formula & functional & remark & result \\
\hline
isolated Ag adatom on the bare MgO(100) surface & r2SCAN+rVV10 & - & d_min(adatom–O) at the saddle point of the lowest-energy hopping path 2.77 Å; perpendicular height at the transition state for the most favourable hop, referenced to the clean surface's highest atom 2.36 Å; Bader charge at the transition state of the lowest-barrier hop -0.11 e; magnitude of the adatom's Hirshfeld spin moment at the transition state of the lowest-barrier hop 0.73 Bohr magnetons \\
isolated Ni adatom on the bare RuO₂(110) surface & rev-vdW-DF2 & - & d_min(adatom–O) at the saddle point of the lowest-energy hopping path 1.91 Å; perpendicular height at the transition state for the most favourable hop, referenced to the clean surface's highest atom 0.90 Å; Bader charge at the transition state of the lowest-barrier hop 0.77 e; magnitude of the adatom's Hirshfeld spin moment at the transition state of the lowest-barrier hop 1.01 Bohr magnetons \\
one Hf atom adsorbed on O-covered TiN(111) (1 ML O at the positions of the next N plane) & r2SCAN+rVV10 & an idealized termination & d_min(adatom–O) at the lowest-energy adsorption site 1.96 Å; height above the topmost atom of the clean surface at the most stable adsorption site 1.22 Å; Bader charge at the preferred adsorption site 1.90 e; unsigned Hirshfeld spin moment of the adatom in its ground-state adsorption site 0.76 Bohr magnetons \\